Relaxed structures from a DFT study of Ga on Si's site next to Sn on Si's site in SiO2 (P3221)

They can include metastable forms and reference structures, such as a clean host or a free molecule. Learned potentials proposed many of the starting structures, and made any amorphous part.

A periodic cell (GaO96Si46Sn, net moment 1 μB), relaxed in HSE06:
144
Lattice="-12.4556 4.3147 0 -2.4911 -12.9442 0 7.4733 4.3147 10.9336" pbc="T T T"
Si -8.691 -6.351 0.013
Si -6.147 -2.055 0.02
Si -8.638 2.288 0.033
Si -1.171 -1.996 0.061
O -12.191 -5.932 0.597
O -4.721 -10.432 0.672
O -7.269 -6.106 0.726
O -2.291 -6.146 0.685
O -9.688 -1.917 0.713
O -4.742 -1.767 0.747
O -7.224 2.517 0.776
O -12.239 2.649 0.813
O -2.194 -11.076 1.053
O -9.763 -6.77 1.141
O -4.78 -6.832 1.096
O -7.198 -2.643 1.095
O -12.232 -2.515 1.067
O -2.255 -2.514 1.139
O -4.708 1.786 1.104
O -9.742 1.873 1.132
Si -3.619 -10.875 1.769
Si -6.188 -6.577 1.83
Si -1.195 -6.572 1.787
Si -11.216 -6.477 1.758
Si -8.615 -2.384 1.812
Si -6.117 2.015 1.838
Si -3.669 -2.235 1.855
Si -11.149 2.112 1.871
O -11.839 -7.843 2.343
O -1.542 0.652 2.421
O -6.662 -7.95 2.535
O -1.647 -7.926 2.535
O 0.832 -3.592 2.531
O -6.554 0.601 2.482
O -9.122 -3.72 2.551
O -4.179 -3.58 2.576
O -3.503 -9.74 2.916
O -6.032 -5.421 2.946
O -1.052 -5.391 2.881
O -8.445 -1.217 2.904
O -3.49 -1.064 2.947
O -11.093 -5.406 2.955
O -5.975 3.126 3.013
O 1.463 -1.111 3.059
Si -2.613 -8.603 3.638
Si -0.117 -4.311 3.62
Si -7.529 -0.084 3.568
Si -2.486 0.029 3.573
Si -10.181 4.495 3.578
Si -7.54 -8.668 3.684
Si -10.101 -4.354 3.668
Si -5.119 -4.307 3.669
O -8.539 1.043 4.124
O -3.349 1.219 4.208
O 1.297 1.27 4.246
O -3.582 -7.489 4.284
O -1.049 -3.214 4.343
O -8.499 -7.574 4.38
O -11.012 -3.222 4.358
O -6.087 -3.232 4.382
O 0.806 -5.023 4.735
O -1.57 -0.663 4.708
O -9.147 4.066 4.743
O -1.714 -9.218 4.835
O -9.196 -5.077 4.787
O -4.181 -4.991 4.789
O -6.655 -0.701 4.772
O -4.097 3.626 4.811
Si -1.148 -2.034 5.436
Si -3.485 2.262 5.432
Si -8.667 -6.422 5.496
Si -3.703 -6.38 5.452
Si 1.282 -6.377 5.466
Si -6.202 -2.07 5.499
Si 1.302 2.339 5.465
Sn -8.644 2.383 5.458
O 0.29 -1.805 6.144
O 2.772 2.534 6.104
O -2.041 2.592 6.081
O -6.788 2.851 6.064
O -2.283 -6.152 6.176
O -7.262 -6.115 6.218
O -9.755 -1.793 6.178
O -4.768 -1.824 6.181
O -4.77 -6.869 6.555
O 0.21 -6.821 6.588
O -7.277 -2.507 6.619
O -2.232 -2.446 6.553
O -4.37 1.583 6.57
O -7.241 6.033 6.607
O 0.353 1.824 6.665
O 2.728 -2.543 6.886
Si -6.163 -6.577 7.307
Si -1.216 -6.592 7.302
Si -8.724 -2.316 7.305
Si -3.658 -2.235 7.272
Si 3.772 2.009 7.263
Si -1.109 2.086 7.296
Si 1.222 -2.245 7.387
Ga -5.831 1.876 7.509
O -6.945 0.521 7.769
O 3.24 -8.043 7.913
O 3.241 0.614 7.893
O -1.663 -7.959 8.028
O -4.078 -3.613 7.992
O 0.681 -3.609 8.023
O -1.64 0.719 7.965
O -4.142 5.014 8.038
O -5.969 -5.402 8.398
O -1.12 -5.444 8.435
O -3.542 -1.063 8.374
O 3.897 3.117 8.436
O -1.045 3.214 8.45
O 3.776 -5.568 8.518
O 1.282 -1.064 8.483
O -5.994 3.204 8.672
Si -7.718 -0.062 9.042
Si 2.339 -8.681 9.093
Si -5.029 -4.298 9.101
Si -2.594 0.034 9.074
Si 2.341 -0.006 9.092
Si -0.195 -4.341 9.154
Si -5.022 4.346 9.219
Si -0.113 4.319 9.159
O 1.426 -7.542 9.779
O 3.856 -3.26 9.804
O -5.964 -3.181 9.785
O -3.549 1.152 9.751
O 1.503 1.17 9.786
O -1.121 -3.247 9.885
O -1.038 5.434 9.86
O -5.927 5.482 9.906
O -6.664 -0.655 10.117
O -4.1 -4.982 10.229
O 0.797 -5.027 10.221
O -1.68 -0.681 10.201
O 3.293 -0.722 10.177
O 5.779 3.641 10.24
O 0.797 3.632 10.302
O -4.013 3.703 10.313
Si -6.135 -1.98 10.849
Si 1.326 -6.386 10.905
Si 3.764 -2.087 10.901
Si -3.645 2.263 10.929

A periodic cell (GaO96Si46Sn, charge -1), relaxed in HSE06:
144
Lattice="-12.4556 4.3147 0 -2.4911 -12.9442 0 7.4733 4.3147 10.9336" pbc="T T T"
Si -8.693 -6.353 0.013
Si -6.157 -2.073 0.016
Si -11.112 -2.036 0.003
Si -1.18 -2.016 0.048
Si -8.646 2.285 0.029
O -12.222 -5.962 0.632
O -4.745 -10.428 0.697
O -7.281 -6.122 0.748
O -2.301 -6.144 0.71
O -9.69 -1.895 0.74
O -4.753 -1.784 0.747
O -7.229 2.517 0.762
O -12.246 2.635 0.789
O -2.228 -11.101 1.067
O -9.781 -6.774 1.125
O -4.787 -6.829 1.088
O -7.207 -2.656 1.092
O -12.232 -2.507 1.07
O -2.261 -2.511 1.141
O -4.729 1.747 1.081
O -9.751 1.881 1.129
Si -3.643 -10.871 1.793
Si -6.186 -6.583 1.843
Si -1.193 -6.57 1.793
Si -11.224 -6.503 1.775
Si -8.616 -2.388 1.823
Si -6.127 2.009 1.833
Si -3.676 -2.239 1.857
Si -11.162 2.118 1.864
O -11.817 -7.871 2.375
O -9.126 -3.736 2.541
O 0.82 -3.586 2.527
O -6.59 0.61 2.484
O -1.593 0.679 2.47
O -6.635 -7.947 2.571
O -1.636 -7.923 2.552
O -4.169 -3.587 2.586
O -3.504 -9.721 2.921
O -6.029 -5.411 2.946
O -1.051 -5.391 2.889
O -8.435 -1.244 2.928
O -3.512 -1.068 2.948
O -11.088 -5.421 2.964
O 1.409 -1.082 3.025
O -5.949 3.143 2.966
Si -0.112 -4.311 3.623
Si -7.574 -0.056 3.583
Si -2.53 0.025 3.612
Si -10.191 4.472 3.602
Si -7.528 -8.689 3.707
Si -2.608 -8.597 3.652
Si -10.092 -4.369 3.669
Si -5.121 -4.3 3.678
O -8.617 1.037 4.108
O 1.291 1.288 4.227
O -3.576 -7.478 4.294
O -3.421 1.167 4.287
O -8.487 -7.581 4.38
O -10.998 -3.235 4.366
O -6.078 -3.209 4.38
O -1.05 -3.228 4.358
O 0.813 -5.036 4.727
O -1.594 -0.684 4.719
O -9.175 -5.086 4.779
O -4.199 -4.992 4.809
O -6.674 -0.678 4.774
O -4.062 3.611 4.814
O -9.226 4.017 4.785
O -1.714 -9.213 4.85
Si -8.655 -6.434 5.496
Si -3.711 -6.379 5.468
Si 1.29 -6.382 5.466
Si -6.206 -2.039 5.494
Si -1.158 -2.047 5.452
Si -3.482 2.255 5.492
Si 1.315 2.335 5.46
Sn -8.496 2.384 5.486
O -6.72 2.787 5.933
O -1.971 2.563 6.017
O 2.792 2.536 6.083
O -7.245 -6.124 6.212
O -2.288 -6.145 6.188
O -9.757 -1.797 6.19
O -4.771 -1.796 6.18
O 0.265 -1.807 6.166
O -4.766 -6.879 6.578
O 0.207 -6.825 6.58
O -7.272 -2.504 6.613
O -2.255 -2.472 6.554
O -7.226 6.061 6.621
O -4.257 1.677 6.745
O 0.393 1.821 6.682
O 2.731 -2.562 6.823
Si -6.171 -6.598 7.32
Si -1.212 -6.587 7.305
Si -8.711 -2.3 7.313
Si -3.672 -2.222 7.276
Si 3.78 2.018 7.256
Si -1.088 2.079 7.276
Si 1.261 -2.258 7.359
Ga -5.919 1.987 7.354
O -6.886 0.519 7.781
O 3.262 -8.033 7.921
O 3.248 0.64 7.908
O -1.657 -7.95 8.038
O -4.118 -3.596 7.992
O 0.703 -3.612 8.024
O -1.615 0.719 7.965
O -4.162 5.001 8.046
O -5.982 -5.413 8.405
O -1.108 -5.436 8.431
O -3.524 -1.062 8.383
O 3.887 3.145 8.418
O -1.046 3.222 8.421
O 3.799 -5.553 8.52
O 1.316 -1.08 8.468
O -5.969 3.131 8.745
Si -7.679 -0.041 9.031
Si 2.345 -8.675 9.085
Si -5.05 -4.301 9.104
Si -0.181 -4.332 9.15
Si -2.58 0.046 9.073
Si 2.351 -0.012 9.086
Si -5.035 4.304 9.229
Si -0.118 4.314 9.153
O 1.44 -7.53 9.77
O 3.873 -3.254 9.802
O -5.988 -3.198 9.807
O 1.493 1.15 9.788
O -3.508 1.153 9.786
O -1.115 -3.245 9.881
O -1.044 5.425 9.86
O -5.945 5.458 9.903
O -6.677 -0.666 10.147
O -4.102 -4.987 10.216
O 0.79 -5.027 10.233
O -1.66 -0.682 10.194
O 3.301 -0.713 10.184
O 5.767 3.626 10.233
O 0.787 3.614 10.292
O -3.988 3.729 10.337
Si 1.315 -6.39 10.909
Si 3.768 -2.085 10.898
Si -6.162 -1.995 10.87

A periodic cell (GaO96Si46Sn, net moment 1 μB), relaxed in DD-r2SCAN (41.7% exact exchange):
144
Lattice="-12.2604 4.2471 0 -2.4521 -12.7414 0 7.3562 4.2471 10.7833" pbc="T T T"
Si -8.552 -6.231 0.013
Si -6.04 -2.003 0.019
Si -8.489 2.274 0.029
Si -1.141 -1.941 0.059
O -4.61 -10.267 0.628
O -2.215 -6.047 0.645
O -11.964 -5.847 0.559
O -7.118 -6.016 0.679
O -9.489 -1.891 0.654
O -4.618 -1.742 0.692
O -7.062 2.482 0.725
O -11.997 2.611 0.76
O -2.123 -10.91 1.08
O -4.664 -6.729 1.119
O -7.038 -2.597 1.124
O -11.996 -2.481 1.089
O -4.59 1.74 1.129
O -9.574 -6.67 1.162
O -2.169 -2.476 1.164
O -9.54 1.839 1.154
Si -3.559 -10.727 1.749
Si -11.036 -6.402 1.735
Si -6.086 -6.502 1.805
Si -1.165 -6.493 1.765
Si -8.474 -2.374 1.784
Si -3.6 -2.227 1.827
Si -6.012 1.951 1.813
Si -10.959 2.059 1.844
O -11.672 -7.761 2.283
O -6.488 0.541 2.403
O -1.55 0.604 2.363
O -6.584 -7.874 2.465
O -1.645 -7.847 2.466
O -9.009 -3.711 2.472
O -4.139 -3.572 2.497
O 0.797 -3.571 2.461
O -3.482 -9.623 2.911
O -10.954 -5.362 2.947
O -5.972 -5.379 2.942
O -1.057 -5.349 2.882
O -8.358 -1.243 2.904
O -3.465 -1.092 2.945
O 1.415 -1.124 3.046
O -5.906 3.022 3.012
Si -7.451 -0.09 3.514
Si -2.481 0.023 3.53
Si -10.048 4.423 3.528
Si -7.447 -8.546 3.635
Si -2.6 -8.473 3.589
Si -9.972 -4.292 3.614
Si -5.069 -4.244 3.614
Si -0.139 -4.243 3.572
O -8.429 1.061 4.033
O -3.336 1.223 4.125
O -3.55 -7.34 4.197
O 1.253 1.28 4.164
O -8.395 -7.437 4.288
O -10.863 -3.136 4.261
O -6.018 -3.143 4.281
O -1.057 -3.125 4.251
O -9.074 -4.968 4.75
O 0.778 -4.902 4.708
O -6.583 -0.651 4.734
O -1.57 -0.613 4.684
O -9.028 4.026 4.699
O -1.707 -9.042 4.796
O -4.143 -4.879 4.755
O -4.047 3.597 4.776
Si -8.526 -6.311 5.418
Si -3.635 -6.26 5.378
Si 1.276 -6.257 5.391
Si -6.097 -2.015 5.419
Si -1.119 -1.982 5.368
Si -3.418 2.24 5.361
Si 1.29 2.321 5.391
Sn -8.514 2.356 5.386
O 0.327 -1.781 6.035
O -1.962 2.545 5.96
O 2.763 2.502 5.993
O -6.661 2.794 5.97
O -7.109 -6.026 6.096
O -2.202 -6.049 6.053
O -9.555 -1.768 6.058
O -4.651 -1.787 6.052
O -4.65 -6.764 6.505
O 0.251 -6.716 6.532
O -2.156 -2.414 6.505
O -4.251 1.564 6.52
O -7.096 5.926 6.545
O -7.117 -2.477 6.562
O 0.388 1.79 6.603
O 2.715 -2.508 6.825
Si -6.059 -6.503 7.209
Si -1.187 -6.512 7.199
Si -8.571 -2.299 7.205
Si -3.595 -2.219 7.17
Si -1.08 2.029 7.193
Si 3.717 1.958 7.164
Si 1.209 -2.24 7.293
Ga -5.716 1.819 7.427
O -6.834 0.482 7.652
O 3.175 -7.947 7.783
O -4.05 -3.594 7.843
O 3.163 0.57 7.758
O -1.628 0.665 7.825
O -1.66 -7.879 7.877
O 0.649 -3.601 7.882
O -4.103 4.886 7.892
O -5.908 -5.361 8.324
O -3.518 -1.079 8.291
O 3.815 3.037 8.348
O 3.698 -5.504 8.42
O -1.133 -5.402 8.356
O 1.236 -1.089 8.403
O -1.057 3.126 8.362
O -5.923 3.115 8.593
Si -7.623 -0.055 8.92
Si -2.583 0.037 8.947
Si 2.275 -8.542 8.97
Si -0.227 -4.277 9.032
Si -4.984 -4.233 8.975
Si 2.271 -0.006 8.97
Si -0.138 4.249 9.028
Si -4.976 4.276 9.094
O 1.371 -7.386 9.608
O 3.762 -3.168 9.634
O -5.907 -3.097 9.614
O -3.525 1.177 9.576
O 1.439 1.185 9.616
O -1.14 -3.155 9.707
O -5.866 5.438 9.724
O -1.044 5.388 9.684
O -6.594 -0.607 10.024
O -4.059 -4.861 10.122
O 0.748 -4.912 10.128
O 3.215 -0.666 10.078
O -1.686 -0.627 10.101
O 5.659 3.628 10.139
O 0.762 3.611 10.19
O -3.974 3.69 10.21
Si -6.038 -1.932 10.704
Si 1.31 -6.269 10.758
Si 3.713 -2.031 10.754
Si -3.579 2.251 10.776

A periodic cell (GaO96Si46Sn, charge -1), relaxed in DD-r2SCAN (41.7% exact exchange):
144
Lattice="-12.2604 4.2471 0 -2.4521 -12.7414 0 7.3562 4.2471 10.7833" pbc="T T T"
Si -8.546 -6.234 0.009
Si -6.044 -2.016 0.014
Si -1.146 -1.96 0.041
Si -8.493 2.27 0.02
O -4.623 -10.265 0.646
O -11.982 -5.877 0.584
O -7.12 -6.027 0.693
O -2.218 -6.042 0.667
O -9.482 -1.859 0.676
O -4.62 -1.755 0.685
O -7.063 2.478 0.704
O -11.998 2.594 0.729
O -2.145 -10.934 1.092
O -9.581 -6.679 1.145
O -4.664 -6.728 1.111
O -7.038 -2.596 1.128
O -11.988 -2.465 1.094
O -4.604 1.709 1.103
O -9.545 1.847 1.146
O -2.169 -2.473 1.163
Si -11.033 -6.426 1.747
Si -3.574 -10.723 1.768
Si -6.078 -6.506 1.814
Si -1.157 -6.488 1.77
Si -8.47 -2.365 1.795
Si -3.6 -2.229 1.824
Si -6.019 1.948 1.801
Si -10.968 2.065 1.833
O -11.649 -7.784 2.311
O -6.517 0.552 2.401
O -1.59 0.628 2.404
O -6.559 -7.869 2.494
O -1.628 -7.843 2.478
O -9.007 -3.714 2.46
O -4.126 -3.576 2.502
O 0.791 -3.565 2.455
O -3.478 -9.604 2.912
O -10.94 -5.372 2.948
O -5.964 -5.367 2.939
O -1.053 -5.347 2.891
O -8.353 -1.254 2.927
O -3.48 -1.094 2.942
O 1.364 -1.095 3.008
O -5.882 3.043 2.961
Si -7.489 -0.055 3.527
Si -10.055 4.401 3.547
Si -2.59 -8.466 3.598
Si -9.957 -4.3 3.61
Si -5.066 -4.235 3.619
Si -0.13 -4.24 3.574
Si -2.518 0.022 3.562
Si -7.436 -8.563 3.654
O -8.491 1.068 4.022
O 1.25 1.295 4.143
O -3.538 -7.329 4.203
O -3.397 1.182 4.191
O -8.384 -7.44 4.285
O -10.845 -3.144 4.264
O -6.003 -3.121 4.278
O -1.055 -3.134 4.259
O -9.048 -4.971 4.736
O 0.787 -4.91 4.701
O -6.596 -0.631 4.73
O -1.592 -0.629 4.694
O -9.097 3.986 4.734
O -1.701 -9.038 4.806
O -4.151 -4.878 4.767
O -4.006 3.593 4.772
Si -8.512 -6.318 5.414
Si -3.637 -6.257 5.389
Si 1.289 -6.259 5.388
Si -6.096 -1.984 5.411
Si -1.126 -1.992 5.379
Si -3.418 2.237 5.41
Si 1.303 2.316 5.382
Sn -8.346 2.375 5.411
O -1.907 2.516 5.906
O -6.583 2.75 5.859
O -4.649 -1.759 6.048
O 2.779 2.504 5.974
O -7.091 -6.033 6.086
O -2.204 -6.039 6.062
O -9.551 -1.769 6.067
O 0.307 -1.78 6.05
O -4.643 -6.771 6.519
O 0.253 -6.72 6.52
O -2.173 -2.437 6.503
O -7.108 -2.472 6.553
O 0.419 1.786 6.609
O -7.081 5.964 6.555
O -4.156 1.646 6.664
O 2.73 -2.517 6.756
Si -6.063 -6.52 7.214
Si -1.178 -6.506 7.198
Si -8.552 -2.282 7.21
Si -3.605 -2.206 7.171
Si -1.063 2.02 7.172
Si 3.726 1.97 7.156
Si 1.256 -2.249 7.258
Ga -5.807 1.933 7.263
O -6.77 0.476 7.662
O -9.06 -3.689 7.788
O -4.084 -3.577 7.838
O 3.174 0.599 7.774
O -1.6 0.662 7.824
O -1.651 -7.869 7.882
O 0.681 -3.603 7.875
O -4.117 4.876 7.895
O -5.917 -5.37 8.324
O -1.111 -5.394 8.349
O -3.498 -1.078 8.298
O -1.054 3.132 8.33
O 3.806 3.068 8.328
O 3.728 -5.489 8.422
O 1.275 -1.105 8.384
O -5.893 3.046 8.657
Si -7.577 -0.035 8.909
Si -2.566 0.047 8.946
Si 2.285 -8.533 8.959
Si -0.201 -4.266 9.021
Si -5.001 -4.234 8.974
Si 2.285 -0.011 8.964
Si -0.14 4.244 9.018
Si -4.983 4.239 9.098
O 1.388 -7.372 9.595
O 3.787 -3.161 9.63
O -5.926 -3.112 9.631
O -3.478 1.177 9.612
O 1.429 1.161 9.622
O -1.123 -3.153 9.697
O -5.881 5.414 9.716
O -1.049 5.378 9.68
O -4.058 -4.866 10.103
O 0.753 -4.908 10.133
O 3.227 -0.659 10.083
O -6.6 -0.615 10.053
O -1.662 -0.63 10.093
O 5.652 3.613 10.129
O 0.759 3.595 10.175
O -3.949 3.714 10.224
Si 3.724 -2.029 10.749
Si -6.055 -1.945 10.721
Si 1.307 -6.27 10.757
Si -3.565 2.269 10.781

A periodic cell (GaO96Si46Sn, net moment 1 μB), relaxed in r2SCAN:
144
Lattice="-12.2978 4.2601 0 -2.4596 -12.7802 0 7.3787 4.2601 10.8319" pbc="T T T"
Si -8.563 -6.249 0.017
Si -6.063 -1.998 0.013
Si -1.152 -1.937 0.046
Si -8.508 2.289 0.029
O -4.598 -10.29 0.615
O -2.179 -6.055 0.605
O -11.976 -5.884 0.553
O -9.518 -1.818 0.629
O -7.1 -6.045 0.659
O -4.616 -1.743 0.673
O -7.059 2.503 0.711
O -12.007 2.599 0.71
O -2.109 -10.977 1.128
O -7.063 -2.578 1.145
O -12.006 -2.519 1.125
O -4.635 -6.762 1.154
O -9.568 -6.704 1.196
O -2.157 -2.497 1.179
O -4.58 1.742 1.165
O -9.546 1.823 1.174
Si -3.573 -10.777 1.769
Si -6.087 -6.542 1.818
Si -1.167 -6.528 1.772
Si -11.055 -6.447 1.753
Si -8.52 -2.339 1.789
Si -3.612 -2.251 1.831
Si -6.028 1.953 1.832
Si -10.991 2.053 1.844
O -11.689 -7.827 2.291
O -1.671 -7.901 2.448
O -9.074 -3.705 2.438
O -6.516 0.525 2.407
O -11.505 0.646 2.439
O -1.58 0.577 2.369
O -6.59 -7.934 2.47
O -4.153 -3.625 2.476
O -1.085 -5.385 2.913
O -8.43 -1.221 2.947
O -3.525 -9.672 2.953
O -11.005 -5.394 2.977
O -6.013 -5.416 2.977
O -3.506 -1.125 2.983
O 1.379 -1.132 3.056
O -5.942 3.023 3.056
Si -2.623 -8.504 3.609
Si -10.018 -4.29 3.617
Si -5.096 -4.259 3.627
Si -0.151 -4.256 3.584
Si -7.499 -0.058 3.553
Si -2.519 0.013 3.559
Si -10.083 4.418 3.554
Si -7.472 -8.573 3.668
O -8.465 1.125 4.063
O -3.395 1.227 4.14
O -3.58 -7.348 4.206
O -1.086 -3.115 4.234
O 1.242 1.295 4.162
O -8.431 -7.438 4.294
O -10.928 -3.128 4.262
O -6.052 -3.129 4.269
O 0.771 -4.887 4.75
O -1.598 -0.594 4.741
O -1.708 -9.047 4.831
O -9.084 -4.937 4.762
O -4.163 -4.867 4.799
O -6.616 -0.623 4.784
O -4.05 3.629 4.833
O -9.072 4.06 4.757
Si -8.541 -6.298 5.434
Si -3.635 -6.265 5.406
Si 1.287 -6.261 5.416
Si -6.112 -2.011 5.441
Si -1.121 -1.989 5.392
Si -3.405 2.252 5.394
Si 1.31 2.333 5.409
Sn -8.428 2.416 5.484
O -1.91 2.547 5.944
O 0.347 -1.786 6.04
O 2.803 2.532 5.996
O -7.093 -6.009 6.087
O -2.177 -6.04 6.057
O -9.553 -1.761 6.06
O -4.642 -1.778 6.057
O -6.624 2.884 6.098
O -2.143 -2.462 6.548
O -4.63 -6.791 6.565
O 0.284 -6.74 6.59
O -7.113 -2.511 6.608
O -4.16 1.567 6.627
O -7.082 5.988 6.604
O 0.433 1.786 6.656
O 2.755 -2.562 6.861
Si -6.072 -6.52 7.228
Si -1.181 -6.533 7.231
Si -8.588 -2.315 7.234
Si -3.602 -2.248 7.198
Si -1.062 2.019 7.219
Si 3.737 1.974 7.197
Si 1.236 -2.267 7.306
Ga -5.748 1.778 7.353
O -6.815 0.408 7.69
O 3.174 -7.993 7.798
O -1.612 0.635 7.843
O 3.182 0.565 7.784
O -1.676 -7.925 7.876
O -4.089 -3.64 7.852
O 0.651 -3.642 7.891
O -4.146 4.875 7.873
O -3.528 -1.115 8.348
O -5.957 -5.41 8.398
O -1.154 -5.438 8.423
O 1.238 -1.111 8.438
O 3.79 3.047 8.413
O -1.088 3.121 8.406
O 3.7 -5.541 8.479
O -6.022 3.113 8.578
Si 2.263 -8.555 9.012
Si -5.021 -4.251 9.022
Si -7.644 -0.07 8.976
Si -2.58 0.023 8.984
Si 2.271 -0.006 9.005
Si -0.232 -4.287 9.072
Si -5.044 4.311 9.086
Si -0.15 4.263 9.055
O 1.346 -7.382 9.636
O -5.962 -3.1 9.644
O -3.542 1.169 9.611
O 1.409 1.189 9.647
O -1.167 -3.15 9.726
O 3.763 -3.163 9.651
O -1.07 5.419 9.703
O -5.948 5.477 9.71
O -6.631 -0.594 10.13
O 3.226 -0.643 10.142
O 0.75 -4.891 10.203
O -4.077 -4.85 10.189
O -1.674 -0.606 10.171
O -4.092 3.668 10.225
O 0.77 3.65 10.235
O 5.667 3.674 10.204
Si 1.317 -6.272 10.815
Si 3.735 -2.03 10.798
Si -6.057 -1.947 10.774
Si -3.6 2.245 10.82

A periodic cell (GaO96Si46Sn, charge -1), relaxed in r2SCAN:
144
Lattice="-12.2978 4.2601 0 -2.4596 -12.7802 0 7.3787 4.2601 10.8319" pbc="T T T"
Si -8.567 -6.247 0.014
Si -6.058 -2.015 0.009
Si -1.142 -1.95 0.04
Si -8.515 2.284 0.014
O -4.614 -10.285 0.627
O -11.989 -5.901 0.572
O -9.481 -1.838 0.647
O -7.109 -6.039 0.667
O -2.192 -6.04 0.654
O -4.608 -1.753 0.661
O -7.06 2.495 0.679
O -12.006 2.614 0.71
O -2.128 -10.979 1.12
O -4.644 -6.757 1.145
O -11.991 -2.477 1.127
O -4.593 1.7 1.13
O -9.577 -6.713 1.185
O -7.035 -2.612 1.151
O -2.147 -2.491 1.188
O -9.548 1.834 1.168
Si -3.582 -10.765 1.777
Si -11.057 -6.463 1.764
Si -6.088 -6.537 1.821
Si -1.149 -6.516 1.784
Si -8.494 -2.377 1.796
Si -3.605 -2.248 1.829
Si -6.035 1.944 1.807
Si -10.993 2.06 1.841
O -11.676 -7.843 2.313
O -9.051 -3.748 2.436
O -6.546 0.528 2.39
O -1.605 0.605 2.399
O -11.511 0.656 2.443
O -6.583 -7.922 2.478
O -1.633 -7.898 2.465
O -4.139 -3.621 2.485
O -3.515 -9.647 2.944
O -1.075 -5.385 2.94
O -10.997 -5.405 2.985
O -6.009 -5.4 2.973
O -8.403 -1.278 2.964
O -3.515 -1.118 2.977
O 1.354 -1.12 3.044
O -5.926 3.038 2.991
Si -7.53 -0.056 3.542
Si -2.606 -8.493 3.612
Si -10.001 -4.307 3.621
Si -0.14 -4.25 3.596
Si -5.091 -4.249 3.632
Si -2.544 0.022 3.581
Si -10.09 4.406 3.571
Si -7.471 -8.588 3.667
O -8.554 1.082 4.012
O 1.239 1.31 4.145
O -3.564 -7.334 4.202
O -3.442 1.2 4.19
O -8.432 -7.442 4.278
O -10.899 -3.13 4.259
O -6.037 -3.109 4.27
O -1.082 -3.122 4.258
O -1.607 -0.601 4.742
O -1.706 -9.043 4.843
O -9.073 -4.95 4.771
O -4.168 -4.866 4.808
O 0.791 -4.888 4.752
O -6.625 -0.603 4.771
O -4.019 3.633 4.809
O -9.131 4.022 4.79
Si -8.531 -6.321 5.432
Si -3.639 -6.265 5.413
Si 1.303 -6.263 5.415
Si -6.106 -1.978 5.432
Si -1.124 -1.986 5.406
Si -3.432 2.252 5.433
Si 1.312 2.329 5.406
Sn -8.364 2.378 5.444
O -1.898 2.523 5.914
O -6.574 2.782 5.872
O -4.634 -1.748 6.048
O 2.806 2.526 5.99
O -7.084 -6.038 6.085
O -2.181 -6.041 6.067
O -9.548 -1.763 6.075
O 0.337 -1.775 6.055
O -4.628 -6.802 6.571
O 0.283 -6.748 6.575
O -7.098 -2.494 6.601
O -2.152 -2.454 6.56
O -7.077 5.982 6.601
O -4.153 1.644 6.71
O 0.438 1.778 6.652
O 2.76 -2.574 6.812
Si -6.077 -6.551 7.242
Si -1.174 -6.536 7.231
Si -8.565 -2.295 7.244
Si -3.612 -2.221 7.204
Si -1.066 2.01 7.201
Si 3.745 1.971 7.19
Si 1.266 -2.273 7.288
Ga -5.824 1.937 7.302
O -6.783 0.451 7.682
O -9.085 -3.721 7.808
O -4.108 -3.616 7.847
O -1.604 0.63 7.844
O 3.191 0.576 7.795
O -1.661 -7.925 7.887
O 0.665 -3.642 7.886
O -4.141 4.86 7.899
O -5.96 -5.407 8.383
O -1.141 -5.435 8.415
O -3.534 -1.099 8.36
O 1.269 -1.129 8.437
O -1.084 3.121 8.383
O 3.802 3.064 8.389
O 3.732 -5.517 8.48
O -5.954 3.05 8.715
Si 2.283 -8.553 9.002
Si -5.032 -4.248 9.012
Si -7.6 -0.033 8.954
Si -2.586 0.045 8.99
Si 2.286 -0.012 9.005
Si -0.221 -4.281 9.065
Si -5.02 4.256 9.131
Si -0.153 4.253 9.051
O 1.367 -7.373 9.615
O -3.51 1.197 9.638
O 1.408 1.178 9.64
O 3.786 -3.152 9.659
O -5.971 -3.106 9.651
O -1.159 -3.148 9.722
O -1.075 5.409 9.694
O -5.921 5.46 9.726
O -6.616 -0.588 10.127
O -4.077 -4.854 10.168
O 0.747 -4.893 10.204
O -1.674 -0.607 10.167
O 3.235 -0.632 10.156
O 0.758 3.63 10.235
O 5.665 3.662 10.203
O -3.975 3.752 10.28
Si 1.314 -6.278 10.806
Si 3.747 -2.023 10.803
Si -6.067 -1.945 10.774
Si -3.571 2.292 10.828
